Al(CH3CH(CH2)CH3)2(iPr-amd) adsorbed on Al/Cu-terminated θ-CuAl2(101), iPr-amd: N,N'-diisopropylacetamidinate
functional: optB88-vdW//rev-vdW-DF2
remark: the same calculation in rev-vdW-DF2 missed its lab check on binding energies
adsorption Gibbs free energy ΔG_ads(T, p) at T = 200 °C and p = 10 Pa, harmonic approximation: 0.27 eV
adsorption Gibbs free energy ΔG_ads(T, p) at T = 300 °C and p = 10 Pa, harmonic approximation: 0.61 eV
adsorption Gibbs free energy ΔG_ads(T, p) at T = 400 °C and p = 10 Pa, harmonic approximation: 0.94 eV

cyclo[C(CH3)(SiI3)CHCHCHCH] adsorbed on Si-terminated HfSi(210) (axes b < c < a)
functional: rev-vdW-DF2
remark: this method missed its lab check on binding energies; an adsorbate has partly split; some starts fell apart, so it may be short-lived
adsorption Gibbs free energy ΔG_ads(T, p) at T = 200 °C and p = 10 Pa, harmonic approximation: -1.04 eV
adsorption Gibbs free energy ΔG_ads(T, p) at T = 300 °C and p = 10 Pa, harmonic approximation: -0.74 eV
adsorption Gibbs free energy ΔG_ads(T, p) at T = 400 °C and p = 10 Pa, harmonic approximation: -0.44 eV

C2H4 adsorbed on Al-terminated D023-ZrAl3(110)
functional: RPBE//rev-vdW-DF2
remark: the same calculation in rev-vdW-DF2 missed its lab check on binding energies
adsorption Gibbs free energy ΔG_ads(T, p) at T = 200 °C and p = 10 Pa, harmonic approximation: 0.66 eV
adsorption Gibbs free energy ΔG_ads(T, p) at T = 300 °C and p = 10 Pa, harmonic approximation: 0.91 eV
adsorption Gibbs free energy ΔG_ads(T, p) at T = 400 °C and p = 10 Pa, harmonic approximation: 1.15 eV

Al(N(CH3)2)2(EtCp) adsorbed at the Al/Ru termination of RuAl(110)
functional: rev-vdW-DF2
remark: this method missed its lab check on binding energies; an adsorbate's ring lies on the surface, and has nearly left its metal
adsorption Gibbs free energy ΔG_ads(T, p) at T = 200 °C and p = 10 Pa, harmonic approximation: -2.39 eV
adsorption Gibbs free energy ΔG_ads(T, p) at T = 300 °C and p = 10 Pa, harmonic approximation: -2.00 eV
adsorption Gibbs free energy ΔG_ads(T, p) at T = 400 °C and p = 10 Pa, harmonic approximation: -1.62 eV

Al(CH3CH(CH2)CH3)2F on Al-terminated NiAl(100)
functional: r2SCAN+rVV10//rev-vdW-DF2
remark: the same calculation in rev-vdW-DF2 missed its lab check on binding energies; some starts fell apart, so it may be short-lived
adsorption Gibbs free energy ΔG_ads(T, p) at T = 200 °C and p = 10 Pa, harmonic approximation: -1.26 eV
adsorption Gibbs free energy ΔG_ads(T, p) at T = 300 °C and p = 10 Pa, harmonic approximation: -0.96 eV
adsorption Gibbs free energy ΔG_ads(T, p) at T = 400 °C and p = 10 Pa, harmonic approximation: -0.66 eV

AlH2(acac) adsorbed on Al/Cu-terminated η2-CuAl(001) (axes b < c < a), acac: acetylacetonate
functional: RPBE//rev-vdW-DF2
remark: the same calculation in rev-vdW-DF2 missed its lab check on binding energies
adsorption Gibbs free energy ΔG_ads(T, p) at T = 200 °C and p = 10 Pa, harmonic approximation: 0.45 eV
adsorption Gibbs free energy ΔG_ads(T, p) at T = 300 °C and p = 10 Pa, harmonic approximation: 0.78 eV
adsorption Gibbs free energy ΔG_ads(T, p) at T = 400 °C and p = 10 Pa, harmonic approximation: 1.10 eV

Ni(dmap)2 adsorbed on Al-terminated Ni2Al3(10-11), dmap: 1-dimethylamino-2-propoxide
functional: RPBE//rev-vdW-DF2
remark: the same calculation in rev-vdW-DF2 missed its lab check on binding energies
adsorption Gibbs free energy ΔG_ads(T, p) at T = 200 °C and p = 10 Pa, harmonic approximation: -1.94 eV
adsorption Gibbs free energy ΔG_ads(T, p) at T = 300 °C and p = 10 Pa, harmonic approximation: -1.64 eV
adsorption Gibbs free energy ΔG_ads(T, p) at T = 400 °C and p = 10 Pa, harmonic approximation: -1.34 eV

CH2CHCCH/Rh(100)
functional: RPBE//rev-vdW-DF2
remark: the same calculation in rev-vdW-DF2 missed its lab check on binding energies
adsorption Gibbs free energy ΔG_ads(T, p) at T = 200 °C and p = 10 Pa, harmonic approximation: -1.32 eV
adsorption Gibbs free energy ΔG_ads(T, p) at T = 300 °C and p = 10 Pa, harmonic approximation: -1.02 eV
adsorption Gibbs free energy ΔG_ads(T, p) at T = 400 °C and p = 10 Pa, harmonic approximation: -0.72 eV